Computed values

Crystal	System	Functional	Remark	VBM relative to wurtzite, aligned at the anions [eV]	Lowest unoccupied level relative to that of the wurtzite phase, aligned at the anions [eV]
Be+Sn co-substituted rocksalt AlN (cation-site fractions: 8.33% Be, 8.33% Sn)	fully relaxed Al₄₀Be₄Sn₄N₄₈ supercell, one special quasi-random structure	HSE06 on r2SCAN+rVV10 geometries	not checked against measurements	0.50	1.31
(Mg, Ge) co-doped layered hexagonal AlN with 4.17% Mg and 4.17% Ge on the cation sites, layers held flat	fully relaxed Al₄₄Mg₂Ge₂N₄₈ supercell, one special quasi-random structure	HSE06 on r2SCAN+rVV10 geometries	not checked against measurements	1.02	-0.01
Mg-substituted ZnS in the rocksalt structure (Mg cation-site fraction 41.7%)	fully relaxed Zn₂₈Mg₂₀S₄₈ supercell, one special quasi-random structure	HSE06 on r2SCAN+rVV10 geometries	not checked against measurements	0.40	-1.78
(Li, Ta) co-doped layered hexagonal AlN with 16.7% Li and 16.7% Ta on the cation sites, layers held flat	fully relaxed Al₃₂Li₈Ta₈N₄₈ supercell, one special quasi-random structure	HSE06 on r2SCAN+rVV10 geometries	not checked against measurements	-0.25	-0.06
Sr+Sn co-substituted rocksalt AlN (cation-site fractions: 8.33% Sr, 8.33% Sn)	fully relaxed Al₄₀Sr₄Sn₄N₄₈ supercell, one special quasi-random structure	HSE06 on r2SCAN+rVV10 geometries	not checked against measurements	-0.09	1.23
Ca/Sn co-doped zinc-blende GaN (4.17% Ca and 4.17% Sn, as fractions of cation sites)	fully relaxed Ga₄₄Ca₂Sn₂N₄₈ supercell, one special quasi-random structure	HSE06 on r2SCAN+rVV10 geometries	not checked against measurements	0.44	-0.22
Ca+Si co-substituted rocksalt Al₀.₇₅Sc₀.₂₅N (cation-site fractions: 2.08% Ca, 2.08% Si)	fully relaxed Al₃₄Sc₁₂SiCaN₄₈ supercell, one special quasi-random structure	HSE06 on r2SCAN+rVV10 geometries	not checked against measurements	1.11	-0.82
hafnium-doped rocksalt Zn₀.₆₇Mg₀.₃₃O, dopant site fraction 4.17%, compensating cation-vacancy site fraction 4.17%	fully relaxed Zn₂₈Mg₁₆Hf₂O₄₈ supercell, one special quasi-random structure	HSE06 on r2SCAN+rVV10 geometries	not checked against measurements	0.21	0.64
zinc blende Zn0.67Mg0.33O with Ge on 4.17% of the cation sites and compensating vacancies on 4.17% of the cation sites	stress-free, one quasi-random Zn28Mg16Ge2O48 cell	HSE06 on r2SCAN+rVV10 geometries	not checked against measurements	0.01	-0.16
(Sr, Ti) co-doped layered hexagonal AlN with 25% Sr and 25% Ti on the cation sites, layers held flat	fully relaxed Al₂₄Sr₁₂Ti₁₂N₄₈ supercell, one special quasi-random structure	HSE06 on r2SCAN+rVV10 geometries	not checked against measurements	0.23	-0.49
Na/Y co-doped zinc-blende ZnO (8.33% Na and 8.33% Y, as fractions of cation sites)	fully relaxed Zn₄₀Na₄Y₄O₄₈ supercell, one special quasi-random structure	HSE06 on r2SCAN+rVV10 geometries	not checked against measurements	-0.08	-0.10
(In, Gd) co-doped layered hexagonal AlN with 4.17% In and 4.17% Gd on the cation sites, layers held flat	fully relaxed Al₄₄In₂Gd₂N₄₈ supercell, one special quasi-random structure	HSE06 on r2SCAN+rVV10 geometries	not checked against measurements; 4f levels left out	1.08	0.22
layered hexagonal (held flat) Zn0.67Mg0.33O with Al on 4.17% of the cation sites and compensating vacancies on 2.08% of the cation sites	stress-free, one quasi-random Zn29Mg16Al2O48 cell	HSE06 on r2SCAN+rVV10 geometries	not checked against measurements	-0.22	0.11